Calculated properties

CdBe3Se4 (R3m) by mBJ -> computed E_g^dir − E_g (mBJ) 0.00 eV
alpha-Al4SiC4 by mBJ -> computed E_g^dir − E_g (mBJ) 0.65 eV
Ag2HgGeTeSe3 (Cm) by mBJ -> computed E_g^dir − E_g (mBJ) 0.00 eV
CdGaSbTe (R3m) by mBJ -> computed E_g^dir − E_g (mBJ) 0.00 eV
gadolinium disulfide (GdS2) (P2_1/c) by mBJ -> computed E_g^dir − E_g (mBJ) 0.06 eV
Zn2PN3 (Cmc2_1) by mBJ -> computed E_g^dir − E_g (mBJ) 0.76 eV